formula, system, functional, manganese–silicon distance [Å], shortest Mn–C bond length (central atom to ligand) [Å], longest center-to-ligand Mn–C distance [Å], θ_min(C–Mn–C) [degrees], largest C–Mn–C bond angle [degrees], smallest carbon–manganese–silicon angle [degrees]
gaseous Mn(SiH3)(CO)4, name: tetracarbonyl(silyl)manganese, ωB97X-D3(BJ), 2.368, 1.800, 1.852, 91, 164, 82